Computed values

r²SCAN gives intermetallic SrMg2Pd3 (P6/mmm) a plasma frequency of 5.24 eV, a rms Fermi velocity of 8.09 ×10⁵ m/s, a resistivity times mean free path of 15.3 ×10⁻¹⁶ Ω m², a lowest plasma frequency of 4.01 eV, a highest plasma frequency of 7.08 eV and a resistivity times mean free path along best axis of 9.42 ×10⁻¹⁶ Ω m².
r2SCAN+rVV10 predicts that KHfPS5 (C2/m) has a calculated band gap of 2.3 eV.